First-principles data

r2SCAN+rVV10//PBE0-D3(BJ) run on the gas-phase reaction vtms → Si(CH3)2(CHCH2) + CH3, vtms: vinyltrimethylsilane, SiC5H12 finished: reaction enthalpy at 298 K = 346.0 kJ/mol